Calculated properties

We ran r2SCANh on Dy2 Mo3 O12 [#113] and found that its mass per unit volume is 4.71 g/cm3 and its decomposition energy (negative if stable) is 8 meV per atom. We ran r2SCAN+rVV10 on KLaO2 [R-3m] and found that its mass per unit volume is 4.76 g/cm3, its decomposition energy (negative if stable) is -115 meV per atom and its cohesive energy of the solid is 5.61 eV/atom. In experiments on it, the density is 4.72 g/cm³ (α-NaFeO2 type, X-ray density). We ran r2SCAN+rVV10 on Al1 As2 K2 Li1 [#72] and found that its mass per unit volume is 2.97 g/cm3, its decomposition energy (negative if stable) is -78 meV per atom and its cohesive energy of the solid is 3.02 eV/atom. When As2 Rb2 Si1 [#72] is calculated with r2SCAN+rVV10, the mass per unit volume is 3.66 g/cm3, the decomposition energy (negative if stable) is -93 meV per atom and the cohesive energy of the solid is 3.10 eV/atom. When W17O47 [P2/m] is calculated with r2SCAN+U, the mass per unit volume is 7.42 g/cm3, the decomposition energy (negative if stable) is -10 meV per atom and the DOS at the Fermi level is 0.06 per eV per atom. When Cu3 Ga1 Se4 Tl2 [#21] is calculated with r2SCAN+rVV10, the mass per unit volume is 7.58 g/cm3, the decomposition energy (negative if stable) is 41 meV per atom and the cohesive energy of the solid is 3.47 eV/atom. When ordered Cd0.25Zn0.75O [#215] is calculated with r2SCAN+rVV10, the mass per unit volume is 6.10 g/cm3, the decomposition energy (negative if stable) is 61 meV per atom and the cohesive energy of the solid is 3.74 eV/atom. We ran DFT (r2SCAN) on Ac3 Zn8 [#71] and found that its mass per unit volume is 7.77 g/cm3, its decomposition energy (negative if stable) is 6 meV per atom, its cohesive energy of the solid is 2.36 eV/atom and its DOS at the Fermi level is 0.84 per eV per atom. When TiMoB [Cmcm] is calculated with DFT (r2SCAN), the mass per unit volume is 7.04 g/cm3, the decomposition energy (negative if stable) is 3 meV per atom, the cohesive energy of the solid is 6.13 eV/atom and the DOS at the Fermi level is 0.47 per eV per atom. When Ge1 Pt2 [#139] is calculated with DFT (r2SCAN), the mass per unit volume is 15.42 g/cm3, the decomposition energy (negative if stable) is -33 meV per atom, the cohesive energy of the solid is 5.51 eV/atom and the DOS at the Fermi level is 0.25 per eV per atom. When Ge1 Hf1 Te1 [#129] is calculated with vdW-DF-cx, the mass per unit volume is 10.04 g/cm3, the decomposition energy (negative if stable) is -54 meV per atom and the DOS at the Fermi level is 0.15 per eV per atom. Experiment gives Ge1 Hf1 Te1 (P4/nmm) a density of 9.88 g/cm³ (tetragonal, X-ray density). When Sc3 Tc1 [#194] is calculated with r2SCAN+rVV10, the mass per unit volume is 4.89 g/cm3, the decomposition energy (negative if stable) is 130 meV per atom, the cohesive energy of the solid is 4.86 eV/atom and the DOS at the Fermi level is 0.62 per eV per atom.